Simulation summary

HSE06 hybrid DFT gives ScGa2AlN4 (Cmmm) a computed direct band gap of 1.787 eV.